Formula; Symmetry; Method; Remark; Formation energy [eV per atom]
Ti4FeAl2O; P-3m1; GAM; doubtful: it relaxed to a cell whose proportions differ from the given one's by over 8%; -0.6
B4N2PBi; Cm; HSE06; doubtful: it includes the strain energy of another functional's geometry; 0.1
Ni2AgS4; P2/m; MACE-MPA-0 (machine-learned potential); -; -0.2
Al4NiCoPt2; P4mm; PBEsol; -; -0.8